When BaSnS3 [Cmcm] is calculated with HLE17 (remark: doubtful: the gap is so narrow that the bands may be inverted), the effective mass of electrons is 0.21 m₀.